Simulation summary

| Formula | Space group | System | Method | D(E) averaged from about 0.4 eV below to about 0.4 eV above E_F [states/eV per atom] |
|---|---|---|---|---|
| Nb5Ta2TiC4 | P3m1 | point defect Sc_Ti, substituted fraction x = 1/4 | r2SCAN | 0.489 |